DFT results

crystal  system  theory  remark  VBM of the upper half of the slab vs. vacuum [eV]  lowest unoccupied eigenvalue of the upper half of the slab, aligned to the vacuum level [eV]
initially clean amorphous InGaZnO₄ after adsorption of 0.9 HF/nm²  1.16 nm² surface cell  r²SCAN+rVV10  one patch of a glass that a learned potential made  -6.70  -4.78